Calculated properties

r²SCAN+rVV10 gives Pb2AlNbO6 [Fm-3m] a formation energy per atom of -2.43 eV atom⁻¹.
DFT-PBEsol gives Sr$_{3}$SeTe$_{2}$ [Immm] (remark: without LO-TO splitting) a highest optical phonon frequency at Γ of 141 cm-1.